First-principles data

1. titanium trialuminide (I4/mmm), dissolved Li, rich limits set by the pure elements or spontaneous vacancies, ignoring other compounds: RPBE on r²SCAN geometries (remark: the same calculation in r2SCAN missed its lab check; this route is in doubt) Ti-rich equilibrium activation enthalpy of diffusion via V_Al, with its most stable site as the zero of energy 2.63 eV, equilibrium E<sub>a</sub> for Al-vacancy-assisted diffusion from the ground-state site, Al-rich 4.28 eV